We ran DFT-PBEsol on the (0001) facet of Mg2Pt3O8 (R-3m) (film 14.5 angstroms in thickness) and found that its calculated E_g^dir is 1.296 eV. When clausthalite (PbSe) is calculated with DFT-HSE06, the calculated E_g^dir is 0.846 eV. Experimentally, it has a smallest direct gap of 0.29 eV (rocksalt, 300 K, direct). When Al3P2As (Imm2) is calculated with HSE06@PBE, the calculated E_g^dir is 2.300 eV. When the (010) facet of HfZrO4 (Pc) (film 10.1 angstroms in thickness) is calculated with DFT-PBEsol, the calculated E_g^dir is 3.494 eV.